First-principles data

According to DFT (PBEsol), Zr6CO2 (space group P-31m) has a DOS within ~0.2 eV of EF of 0.919 states/eV per atom, a polycrystalline shear modulus in the Voigt-Reuss-Hill approximation of 70.44 GPa, an E_VRH of 185.8 GPa, an elastic tensor component C11 of 281.1 GPa, an elastic tensor component C12 of 120.2 GPa and an elastic tensor component C13 of 112.1 GPa. At the hybrid DFT (HSE06) level, the (110) surface of WFePt2 (space group P4/mmm) (3.8 Å film) (remark: doubtful: the run may have ended in a false, metastable or unconverged electronic or spin state) shows a DOS within ~0.2 eV of EF of 0.562 states/eV per atom, a spin polarization P close to the Fermi level of -37.46 % and a highest spin magnetic moment among all atomic sites of 3.463 μ_B. According to DFT (r2SCAN), the (001) surface of PdIn (space group P213) (10.4 Å film) (remark: doubtful) has a DOS within ~0.2 eV of EF of 0.323 states/eV per atom. According to hybrid DFT (HSE06), the MnFeAs (10-10) surface (space group P-62m) (d_slab = 10.7 Å) has a DOS within ~0.2 eV of EF of 0.328 states/eV per atom, a spin polarization P close to the Fermi level of -11.78 % and a highest spin magnetic moment among all atomic sites of 3.989 μ_B. According to hybrid DFT (HSE06), the (100) surface of TiIrAu (space group C2/m) (8.7 Å film) has a DOS within ~0.2 eV of EF of 0.590 states/eV per atom. According to rev-vdW-DF2, BaPtAl2 (space group Cmcm) has a DOS within ~0.2 eV of EF of 0.579 states/eV per atom. At the DFT (PBEsol) level, a (001) film of Ni8Ga2Sb (about 11 Å thick (on the ordered crystal's own axes)) shows a DOS within ~0.2 eV of EF of 0.908 states/eV per atom. At the GAM level, Ti4CrPd3 (space group P4/mmm) shows a DOS within ~0.2 eV of EF of 1.204 states/eV per atom. At the r²SCAN+SOC level, the SrCa2Zn2Si2 (11-20) surface (space group R-3m) (d_slab = 10.4 Å) shows a DOS within ~0.2 eV of EF of 0.538 states/eV per atom. At the DFT (PBEsol) level, the W2Fe3Si (10-10) surface (space group P63/mmc) (d_slab = 12.2 Å) shows a DOS within ~0.2 eV of EF of 1.225 states/eV per atom, a spin polarization P close to the Fermi level of -27.48 % and a highest spin magnetic moment among all atomic sites of 2.318 μ_B. At the hybrid DFT (HSE06) level, the WP4 (001) surface (space group C2/c) (d_slab = 8.1 Å) shows a DOS within ~0.2 eV of EF of 0.335 states/eV per atom. At the hybrid DFT (HSE06) level, the (100) surface of CaPtAl (space group P4/nmm) (8.4 Å film) shows a DOS within ~0.2 eV of EF of 0.283 states/eV per atom. At the DFT (PBEsol) level, a (101) film of Hf3Zn2In (about 12 Å thick ({301} on the underlying tetragonal axes)) shows a DOS within ~0.2 eV of EF of 1.051 states/eV per atom. According to MS-B86bl, the Pd4Al (001) surface (space group P213) (d_slab = 9.9 Å) has a DOS within ~0.2 eV of EF of 0.579 states/eV per atom. At the optPBE-vdW level, PtZn3 (space group I4/mmm) shows a DOS within ~0.2 eV of EF of 0.286 states/eV per atom. At the DFT (LDA) level, a film with its surfaces parallel to the (110) planes of PdCuZnAl (thickness of about 11 Å, with substitution of the outermost Al by In) shows a DOS within ~0.2 eV of EF of 0.325 states/eV per atom.